Calculated properties

Q: What does r²SCAN+rVV10 give for AuAg9In2 [No. 65] (uniaxial strain ∥ [100]: +0.8%)?
A: The N(E) within ~0.4 eV of EF is 0.281 states/eV per atom.